Simulation summary

gaseous CuH2 (name: copper dihydride) was studied in binary-encounter-Bethe (BEB) theory on Hartree-Fock orbitals with an ωB97M-V threshold (remark: not checked against measurements; its ionization threshold is unsure; Hartree-Fock's electronic state may differ from DFT's), where its electron-impact ionization rate constant (Maxwellian EEDF, T_e = 2 eV) equals 1.3e-16 m³/s, its electron-impact ionization rate constant (Maxwellian EEDF, T_e = 3 eV) equals 1e-15 m³/s, its electron-impact ionization rate constant (Maxwellian EEDF, T_e = 5 eV) equals 6.4e-15 m³/s and its electron-impact ionization rate constant (Maxwellian EEDF, T_e = 10 eV) equals 3e-14 m³/s.
layered hexagonal phase of AlN containing magnesium at 16.7% and hafnium at 16.7% of the cation sites, constrained to stay flat (stress-free, Al₃₂Mg₈Hf₈N₄₈ SQS supercell, one configuration) was studied in r2SCAN+rVV10 (remark: the same calculation in HSE06 missed its lab check), where its calculated band gap E_g (counting any defect levels) equals 1.55 eV.
Within transition-state theory on rev-vdW-DF2//r2SCAN+rVV10, the reaction Ru(tmm)(CO)3 → Ru(tmm)(CO)2* + CO* (Ru(tmm)(CO)3 = tricarbonyl(trimethylenemethane)ruthenium) at a full inhibitor layer of butanal (bound by butanal → C4H7O* + ½ H2; 3.8 per nm²), less one molecule per cell, on clean (0001) facet of Ru (supercell area 1.57 nm², p_gas = 10 Pa) (remark: not checked against measurements; from a constrained structure, not a true saddle; the inhibitors move aside, over an unknown barrier; the top may be a constrained point on the way into the layer; with estimated vibrations) is found to have a lg(r_net / s⁻¹) per site, competing pathways excluded, T = 150 °C of -4.4, a lg(r_net / s⁻¹) per site, competing pathways excluded, T = 250 °C of -3.7 and a lg(r_net / s⁻¹) per site, competing pathways excluded, T = 350 °C of -3.5.
ferroelectric t-BaTiO₃(001) (P4mm) between (001)-oriented rhodium plates with no voltage across them (16 cation layers, TiO₂-terminated bottom and BaO-terminated top, fcc Rh strained to match the film, abrupt interfaces, single domain, polarization up after spontaneous reversal from down) was studied in r2SCAN+rVV10 (remark: not checked against measurements), where its internal electric field along the film normal (positive along the polarization) equals 1.0 MV/cm.
Within harmonic transition-state theory on optB88-vdW//rev-vdW-DF2, dissociation of adsorbed SiH₂F₂ into SiHF₂* and H* on Si-terminated NiSi₂(111) (remark: the same calculation in rev-vdW-DF2 missed its lab check on barriers) is found to have a base-10 logarithm of the forward reaction rate constant in s⁻¹ at 200 °C of 6.0, a base-10 logarithm of the forward reaction rate constant in s⁻¹ at 300 °C of 7.0, a base-10 logarithm of the forward reaction rate constant in s⁻¹ at 400 °C of 7.6, a log10(k_rev/s⁻¹) at 300 °C, per site at unit coverages of 2.4 and a log10 of the fraction of gas-phase collisions with the surface that lead to reaction at 300 °C of -6.0.
The etch step (*O)SiF3 + CF2(g) → SiF3-CF2-*O (CF2 inserting into the Si-O back bond; once the site has reacted with 1 HF) on α-quartz SiO₂(0001) surface with 9.7 F atoms/nm² (1.44 nm² supercell) was studied in transition-state theory on RPBE//r2SCAN+rVV10 (remark: r2SCAN+rVV10 missed its lab check on barriers), where its base-10 logarithm of the reaction rate in s⁻¹ per unoccupied site, starting from the gaseous reactant at 1 Torr and 25 °C equals -28.8, its base-10 logarithm of the reaction rate in s⁻¹ per unoccupied site, starting from the gaseous reactant at 1 Torr and 250 °C equals -16.3 and its base-10 logarithm of the reaction rate in s⁻¹ per unoccupied site, starting from the gaseous reactant at 1 Torr and 600 °C equals -9.5.
Within LAK on r2SCAN geometries, an In atom (bonded to 4 O; 2.68 Å from the defect) at an O vacancy holding two H (charge +2; as one H on metal and a hydroxyl; the missing O was bonded to 2 Ga and 1 Zn; nearest metals Ga at 1.9 Å, Ga at 1.9 Å, Zn at 2.6 Å, In at 3.6 Å and Ga at 3.8 Å) in amorphous InGaZnO4 of low density (5.24 g/cm³) (remark: such values missed their lab check, which had only other elements; a learned potential made the glass) is found to have a ¹¹⁵In nuclear quadrupole coupling constant (C_Q) of 226 MHz.
Within PBE0-D3(BJ)//ωB97X-D3(BJ), dissociative electron ionisation of an isolated RuBr₃ molecule giving neutral RuBr₂, Br⁺ and 2 outgoing electrons (remark: not checked against measurements) is found to have a thermochemical threshold E_th(0 K) of 13.79 eV.
Within scalar-relativistic r2SCAN, an isolated neutral Cs–Tl atom pair (lowest electronic state found, positive when Tl carries the partial positive charge) is found to have a dipole moment μ at an interatomic distance of 1.5 Å of -5.89 D, a dipole moment μ at an interatomic distance of 1.6 Å of -6.19 D, a dipole moment μ at an interatomic distance of 1.8 Å of -6.56 D, a dipole moment μ at an interatomic distance of 2 Å of -6.75 D, a dipole moment μ at an interatomic distance of 2.2 Å of -6.91 D and a dipole moment μ at an interatomic distance of 2.4 Å of -7.14 D.
solid Ru(C10H14)(acac)2 (C10H14 has SMILES CC1=CCC2C=CCC1C2) (molecular solid crystallizing in P21/c, primitive cell containing 4 formula units) was studied in rev-vdW-DF2 (remark: this method missed its lab check on differences between like compounds; this functional's sublimation energies depend on the pseudopotentials), where its energy of sublimation in the static-lattice approximation equals 132.3 kJ/mol, its sublimation enthalpy at 298 K, estimated as the static lattice energy magnitude minus 2RT equals 127.4 kJ/mol, its negative of the intermolecular contribution to the lattice energy (−U_inter) equals 136.6 kJ/mol and its intramolecular energy change on going from the crystal conformation to the relaxed gas-phase conformation equals -4.2 kJ/mol.
Within r2SCAN-D4//ωB97X-D3(BJ), the gas-phase DEA reaction WO₂Br + e⁻ → WO₂ + Br⁻ (remark: not checked against measurements) is found to have a thermochemical threshold E_th(0 K) of 1.03 eV.
Within r2SCAN-D4//ωB97X-D3(BJ), the gas-phase dissociative electron attachment e⁻ + GeMeBr3 → GeMeBr2 + Br⁻ (remark: not checked against measurements) is found to have a thermochemical threshold E_th(0 K) of -0.03 eV.
Within r2SCAN+rVV10, a Si atom (bonded to 4 Cl) of intact adsorbed SiCl4 on bare α-Al2O3(0001) (coverage 0.73 per nm²) (remark: at best metastable, as a reacted form is lower) is found to have a smallest bond length d(Si–Cl) of 2.00 Å, a max. Si-Cl bond distance of 2.09 Å and a height z (z = 0 at the top heavy atom of the adsorbate-free surface) of 3.5 Å.
Interstitial Li in 1T-HfS2 [P-3m1] (with the pure elements as reservoirs) was studied in HSE06 (remark: a lower state may be missing; not checked against measurements), where its defect formation energy E^f for a mid-gap Fermi level equals -2.31 eV, its stable charge state q at midgap E_F equals 1 e and its formation energy in the +1 charge state with the Fermi level at the valence band maximum equals -3.23 eV.
the gas-phase reaction LaCp2(OtBu) → LaCp2 + OtBu was studied in r2SCAN-D4//PBE0-D3(BJ) (remark: not checked against measurements), where its bond strength as the dissociation enthalpy at T = 298 K equals 454.8 kJ/mol.
Within HSE06 on r2SCAN geometries, an O atom (bonded to 4 In at 2.15 to 2.32 Å) in a-InGaZnO (In:Ga:Zn = 10:1:1) (defect-free quenched configuration #3) (remark: such values missed their lab check; a learned potential made the glass) is found to have a ¹⁷O quadrupolar coupling constant C_Q of -2.88 MHz.
An O atom (bonded to 4 In at 2.18 to 2.33 Å) in a-InGaZnO (In:Ga:Zn = 5:1:3) (defect-free quenched configuration #4) was studied in r2SCAN with semicore states (remark: such values missed their lab check; a learned potential made the glass), where its ¹⁷O quadrupolar coupling constant C_Q equals 2.14 MHz.
gaseous Ga2(dmae)2Cl4 in the saturated vapor over solid Ga2(dmae)2Cl4 (molecular crystal, space group P21/c, 2 formula units per primitive cell) was studied in rev-vdW-DF2 (remark: this method missed its lab check on differences between like compounds; melting and decomposition are ignored; this method overstates metal-organics' vapor pressures, on average over tenfold; this functional's sublimation energies depend on the pseudopotentials), where its gas-phase mole fraction at the 1 Torr saturation temperature equals 0.18.
Interstitial Zn in diamond cubic Si [Fd-3m] (charge +1, spin 1/2, about Td symmetry, nucleus: Si with 4 Si at 2.36 Å, 7.08 Å from the atom with the most spin, mean of 4 alike) was studied in r2SCAN on HSE06 geometries (remark: probably depends on the cell's size), where its N↑ − N↓ in the atom's Voronoi cell equals 0.000 electrons.
An O atom (bonded to 1 In and 2 Ga; 2.60 Å from the defect) at interstitial H (charge -1; as H on metal; nearest metals Ga at 1.6 Å, In at 2.2 Å, Ga at 3.0 Å, Zn at 3.0 Å and Ga at 3.3 Å) in a-InGaZnO (In:Ga:Zn = 2:3:1) was studied in HSE06 on r2SCAN geometries (remark: such values missed their lab check; a learned potential made the glass; usually not the lowest form at this charge; includes a lasting rearrangement of the glass), where its ¹⁷O quadrupolar coupling constant C_Q equals 5.88 MHz.
the interstitially N-doped (101) twin boundary of C54-TiSi₂ (solute density 1.24 per nm², axis labels chosen so that a < b < c) was studied in r²SCAN, where its minimum N–Si separation equals 1.83 Å, its minimum N–Ti separation equals 2.09 Å, its N solute Bader net charge equals -2.37 e and its Δδ_n (normal expansion, relative to clean GB) equals 0.08 Å.
the gas-phase DEA channel RuBr(CO)₃ + e⁻ → RuBr(CO)₂⁻ + CO was studied in ωB97M-V//ωB97X-D3(BJ) (remark: not checked against measurements; unsure, as CCSD(T) disagrees), where its thermochemical threshold E_th(0 K) equals -1.34 eV.
Within ωB97X-D3(BJ), the gas-phase oxidative addition Rh(C2H4)Cp + HCl → RhH(C2H4)CpCl is found to have a Hirshfeld stockholder charge of the first reactant's rhodium atom of 0.31 e, a r(Cl-H) for the reacting bond of reactant 2 of 1.28 Å, a Mayer bond order of the second reactant's reacting chlorine–hydrogen bond of 0.99 and a Hirshfeld charge at the Cl center of the second reactant of -0.13 e.
Within PBE0-D3(BJ)//ωB97X-D3(BJ), the gas-phase dissociation AlMe(OiPr) → Al(OiPr) + CH3 (remark: not checked against measurements) is found to have a dissociation energy at 0 K of 1.46 eV.